HfFe2Ge [Fm-3m] by MACE-MPA-0 (machine-learned potential) => longitudinal speed of sound in a polycrystal 5.390 km/s, transverse speed of sound in a polycrystal 2.883 km/s, elastic Debye temperature 404.4 K
Fe5Al6 [Immm] by PBEsol => longitudinal speed of sound in a polycrystal 6.754 km/s, transverse speed of sound in a polycrystal 3.600 km/s, elastic Debye temperature 515.6 K
Ca6Mg2O [Fm-3m] by MACE-MPA-0 (machine-learned potential) => longitudinal speed of sound in a polycrystal 4.915 km/s, transverse speed of sound in a polycrystal 2.622 km/s, elastic Debye temperature 279.2 K
ordered AlAs0.375P0.125Sb0.5 [C2] by SevenNet-0 (machine-learned potential) => longitudinal speed of sound in a polycrystal 4.945 km/s, transverse speed of sound in a polycrystal 2.498 km/s, elastic Debye temperature 281.4 K
LiNbCoAl [F-43m] by PBEsol => longitudinal speed of sound in a polycrystal 6.926 km/s, transverse speed of sound in a polycrystal 4.081 km/s, elastic Debye temperature 575.5 K
ordered HfSn0.5Si0.5O4 [Imm2] by PBEsol => longitudinal speed of sound in a polycrystal 6.725 km/s, transverse speed of sound in a polycrystal 3.566 km/s, elastic Debye temperature 530.8 K
ordered Mg0.75Hg0.25Te0.75Se0.25 [R3m] by PBEsol => longitudinal speed of sound in a polycrystal 3.384 km/s, transverse speed of sound in a polycrystal 1.623 km/s, elastic Debye temperature 171.6 K
SrPo [Fm-3m] by r2SCAN => longitudinal speed of sound in a polycrystal 3.063 km/s, transverse speed of sound in a polycrystal 1.796 km/s, elastic Debye temperature 172.8 K
La4PdRh3 [Cm] by PBEsol => longitudinal speed of sound in a polycrystal 3.573 km/s, transverse speed of sound in a polycrystal 1.515 km/s, elastic Debye temperature 179.2 K
NaCdP [F-43m] by PET-MAD-S 1.6 (machine-learned potential) => longitudinal speed of sound in a polycrystal 4.576 km/s, transverse speed of sound in a polycrystal 2.688 km/s, elastic Debye temperature 319.0 K
CoPt3Ni2 [C2/m] by PBEsol => longitudinal speed of sound in a polycrystal 4.925 km/s, transverse speed of sound in a polycrystal 2.565 km/s, elastic Debye temperature 364.2 K
Cs2AsPS6 [Imm2] by PBEsol => longitudinal speed of sound in a polycrystal 2.208 km/s, transverse speed of sound in a polycrystal 1.220 km/s, elastic Debye temperature 130.3 K